Computed values

We ran r²SCAN on IrAsTe [Pca21] and found that its heat of formation is -0.5 eV/atom.
When Cu2InAlS2TeSe [P1] is calculated with r2SCAN-L (remark: doubtful: it includes the strain energy of another functional's geometry), the heat of formation is -0.6 eV/atom.
We ran SCAN on CrB$_3$ [R$\bar{3}$m] (remark: doubtful: it includes the strain energy of another functional's geometry) and found that its heat of formation is -0.3 eV/atom.
We ran PET-OMat-S (machine-learned potential) on HfMnCoPt [Pmmm] and found that its heat of formation is -0.5 eV/atom.
We ran SCAN on CaCu$_2$Al [P6$_3$/mmc] (remark: doubtful: it includes the strain energy of another functional's geometry) and found that its heat of formation is -0.3 eV/atom.
We ran PBEsol on Ba$_2$Y$_2$Si$_2$O [I4/mmm] and found that its heat of formation is -1.3 eV/atom.
We ran MACE-MPA-0 (machine-learned potential) on Sb$_2$GaP$_2$As [I4mm] and found that its heat of formation is 0.1 eV/atom.
When Ni2AgCu3Al2 [R3m] is calculated with PBEsol, the heat of formation is -0.2 eV/atom.